When the (110) surface of AgZnGa (I4mm) (12.2 Å film) is calculated with TASK, the DOS within ~0.2 eV of EF is 0.259 states/eV per atom. When the hexagonal Ti4GaC2S(11-20) surface (P-6m2) (6.2 Å slab) is calculated with DFT-HSE06, the DOS within ~0.2 eV of EF is 0.291 states/eV per atom. We ran rev-vdW-DF2 on the (100) surface of SrAg2Al2 (I4/mmm) (6.5 Å film) and found that its DOS within ~0.2 eV of EF is 0.485 states/eV per atom. When Fe4Co4PtNi (Amm2) is calculated with DFT-r2SCAN, the DOS within ~0.2 eV of EF is 0.747 states/eV per atom, the spin polarization P close to the Fermi level is -65.28 % and the highest spin moment of any atom is 2.954 μB. We ran DFT-r2SCAN on the (11-20) surface of CoPdCuSn (P3m1) (3.9 Å film) and found that its DOS within ~0.2 eV of EF is 0.404 states/eV per atom, its spin polarization P close to the Fermi level is 1.20 % and its highest spin moment of any atom is 1.984 μB. We ran DFT-HSE06 on a (110) film of LaYInGa (ca. 8 Å thick, outermost indium exchanged for tin) and found that its DOS within ~0.2 eV of EF is 0.504 states/eV per atom. When tetragonal ZrPt5Zn4 (P4/mmm) is calculated with DFT-HSE06, the DOS within ~0.2 eV of EF is 0.290 states/eV per atom. When the hexagonal Ni3Fe(0001) surface (P63/mmc) (6.0 Å slab) is calculated with DFT-HSE06 (remark: doubtful: the run may have ended in a false, metastable or unconverged electronic or spin state), the DOS within ~0.2 eV of EF is 0.155 states/eV per atom and the spin polarization P close to the Fermi level is -5.69 %.